First-principles data

We ran SevenNet-l3i5 (machine-learned potential) on Ta6C5 (space group C2/m) (-1% biaxial strain in the (001) plane) (remark: without LO-TO splitting) and found that its highest Γ-point phonon frequency is 643 cm-1. When trigonal Cu2NaKSe2 (space group P-3m1) is calculated with r²SCAN, the mh* (harmonic average over directions) is 0.201 m0. We ran HSE on orthorhombic cesium strontium bromide (space group Pnma) and found that its ρ is 3.782 g/cm³, its mean NN distance is 3.159 Å, its unit-cell edge length a is 10.05 Å, its unit-cell parameter b is 4.674 Å, its c-axis lattice parameter is 17.21 Å and its mean distance between the strontium site and the 6 closest atoms is 3.068 Å. When BaSiP2O8 (space group C2/m) (at 3 GPa) is calculated with HSE, the calculated min. direct gap is 7.657 eV. When WNi2 (space group Immm) (-2% biaxial strain in the (001) plane) is calculated with r²SCAN, the lowest q = 0 optical phonon frequency ν_opt (minus sign if imaginary) is 152.2 cm-1. When rhombohedral MgB2GeO6 (space group R-3) is calculated with r2SCAN+rVV10, the mh* (harmonic average over directions) is 1.432 m0. We ran HSE on orthorhombic AlGa6AsSb6 (space group Imm2) (uniaxially strained by +0.5% along [100]) and found that its calculated min. direct gap is 0.904 eV, its strain energy per atom is 0.206 meV/atom and its uniaxial stress σ (positive in tension) is 0.468 GPa. When monoclinic Ti4W (space group C2/m) (keeping the WMo4 lattice) is calculated with HSE03, the density of states N(E) averaged over approximately EF ± 0.2 eV is 0.962 states/eV per atom.